{"compound": "RhSr2", "space_group": "Fm-3m, #225", "system": "(111) surface plane, 8.3 Å thick film", "method": "HISS", "remark": "doubtful: it includes the strain energy of another functional's geometry", "surface energy [J/m2]": 0.38}
{"compound": "Ni3RuLa2As4", "space_group": "C222, #21", "system": "gallium atom occupying an arsenic lattice site (GaAs) (site 2 of 3), 1 of 12 replaced", "method": "HSE06", "remark": "doubtful: it includes the strain energy of another functional's geometry", "substitution energy [eV]": 0.31}
{"compound": "GeSi4C2", "space_group": "Cm, #8", "system": "tin atom occupying a silicon lattice site (SnSi) (site 5 of 8), 1 of 24 replaced", "method": "r2SCAN+SOC", "near-Fermi-level density of states (DOS, window half-width ≈ 0.4 eV) [states/eV per atom]": 0.180}
{"compound": "IrGeP", "space_group": "Pmn2_1, #31", "method": "HISS", "calculated band-gap energy [eV]": 0.73}
{"compound": "AlKSeS", "space_group": "C2, #5", "method": "PET-OMat-S (machine-learned potential)", "cell volume per atom [Å³ per atom]": 29.8}
{"compound": "VTa4NbC6", "space_group": "P3m1", "system": "Ti substituting for V, 1 in 4", "method": "HSE06", "substitution energy [eV]": -1.39}
{"compound": "Y2Te3", "space_group": "Fddd, #70", "system": "(001) surface plane, 12.9 Å thick film", "method": "LDA", "remark": "doubtful: it includes the strain energy of another functional's geometry", "surface energy [J/m2]": 0.48}
{"compound": "Cu2AuMg", "space_group": "I4/mmm, #139", "method": "OFR2", "remark": "doubtful: it includes the strain energy of another functional's geometry", "heat of formation [eV atom⁻¹]": -0.20}
{"compound": "Mg2MnAu9", "space_group": "P4/mmm", "system": "neutral Au vacancy (site 1 of 4), 24-atom cell", "method": "PBEsol", "remark": "doubtful", "near-Fermi-level density of states (DOS, window half-width ≈ 0.4 eV) [states/eV per atom]": 0.341}
{"compound": "TiNbFe4", "space_group": "F-43m", "system": "neutral Fe-on-Ti antisite, 24-atom cell, from the pure elements", "method": "SevenNet-0 (machine-learned potential)", "formation energy [eV]": 1.21}
{"compound": "V2TaGe6", "space_group": "C222, #21", "method": "PBEsol", "calculated band-gap energy [eV]": 0.00}
{"compound": "CuGdOSe", "space_group": "P4/nmm, #129", "system": "(100) surface plane, 3.9 Å thick film", "method": "HSE06", "largest local spin magnetic moment μ_spin [μ_B]": 6.900}
{"compound": "ZnRhY6", "space_group": "C2/m, #12", "system": "gallium atom occupying a zinc lattice site (GaZn), 1 of 4 replaced", "method": "HSE06", "substitution energy [eV]": -0.54}
{"compound": "ZnAg8Au2", "space_group": "C2/m, #12", "system": "(110) surface plane, 7.8 Å thick film", "method": "LDA", "E_vac − EF [eV]": 4.48}
{"compound": "RhInO3 perovskite", "method": "PBEsol", "cell volume per atom [Å³ per atom]": 11.0}
{"compound": "Cu6Ni5Rh", "space_group": "P2/m, #10", "system": "aluminum atom occupying a nickel lattice site (AlNi) (next to 8 Cu and 4 Ni), 1 of 10 replaced", "method": "LDA", "remark": "doubtful: it includes the strain energy of another functional's geometry", "substitution energy [eV]": -1.90}
{"compound": "Li2RbCsBr4", "space_group": "Amm2, #38", "system": "sulfur atom occupying a bromine lattice site (SBr) (site 2 of 3), 1 of 16 replaced", "method": "PBEsol", "net magnetic moment of the simulation cell (spin only) [μ_B]": 1, "largest local spin magnetic moment μ_spin [μ_B]": 0.636}
{"compound": "AlNaSe2", "space_group": "I4/mcm, #140", "system": "(100) surface plane, 15.1 Å thick film", "method": "HSE06", "ionization potential [eV]": 6.73}
{"compound": "Sn2Pd4ScY", "space_group": "R-3m, #166", "system": "(11-20) surface plane, 9.3 Å thick film", "method": "r2SCAN", "average nearest-neighbor distance ⟨dNN⟩ [Å]": 2.754, "geometric slab thickness excluding atomic radii [Å]": 7.474, "closest atom–atom distance [Å]": 2.671}
{"compound": "Zr3Nb5C4N4", "space_group": "P1", "system": "neutral C-on-N antisite (site 2 of 4), 32-atom cell", "method": "r2SCAN", "average outward displacement of the defect's nearest neighbors [Å]": -0.007, "maximum host-atom displacement Δr_max [Å]": 0.035}
{"compound": "PbMgSSe", "space_group": "P-6m2, #187", "system": "(11-20) surface plane, 6.0 Å thick film", "method": "r2SCAN", "electron affinity [eV]": 4.21}
{"compound": "alpha-PbO2", "space_group": "Pbcn, #60", "system": "iron atom occupying a lead lattice site (FePb), 1 of 8 replaced", "method": "PBEsol", "remark": "doubtful", "substitution energy [eV]": -0.42}
{"compound": "Mg4PdAg2", "space_group": "R-3m", "system": "Hg substituting for Ag, 1 in 8", "method": "PBEsol", "substitution energy [eV]": -0.28}
{"compound": "Pd2SrGeP", "space_group": "I4mm, #107", "system": "cadmium atom occupying a palladium lattice site (CdPd), 1 of 10 replaced", "method": "r2SCAN+SOC", "remark": "doubtful: it includes the strain energy of another functional's geometry", "substitution energy [eV]": 0.99}